compound; case; theory; Te 5p share of the orbital emptied by vertical ionization [%]; S 3p share of the orbital emptied by vertical ionization [%]; root-mean-square radius of the orbital emptied by vertical ionization [Å]
gaseous Te(SMe)2; name: bis(methanethiolato)tellurium; ωB97M-V//ωB97X-D3(BJ); 77; 15; 1.9